Calculated properties

optB88-vdW//r2SCAN+rVV10 gives the reaction O-H* + Hf(MeCp)2Me2 → O-Hf(MeCp)2Me* + CH4 (Hf(MeCp)2Me2 = dimethylbis(methylcyclopentadienyl)hafnium) at a full inhibitor layer of bis(dimethylamino)dimethylsilane (bound by SiMe2(NMe2)2 + H* → SiC4H12N* + C2H7N; 2.1 per nm²) on amorphous SiO2 with 4.1 OH/nm² (in-plane cell area 1.45 nm²) (remark: not checked against measurements; one patch of a glass that a learned potential made; the slab has a lower form) a transition-state energy relative to the separated reactants of 0.48 eV, a barrier height measured from the adsorbed state of 1.69 eV, a transition-state energy difference between the inhibited and uninhibited surfaces (inhibited − uninhibited, each at its best site) of 1.26 eV, a reaction energy from the separated reactants to the adsorbed products of -1.19 eV and an energy of the separated products relative to the separated reactants of -1.24 eV.